We ran r2SCAN on HSE06 geometries on Ge on In's site next to interstitial F in bixbyite In2O3 (Ia-3) (charge +1, spin 1/2, on the In site with 6 O at a mean 2.18 Å, about C1 symmetry, nucleus: In with 6 O at 2.10 to 2.37 Å, 2.37 Å from the atom with the most spin) (remark: a lower, rearranged state exists) and found that its NQCC of ¹¹⁵In is -185 MHz and its integrated spin magnetization in the atom's Voronoi volume is -0.003 electrons.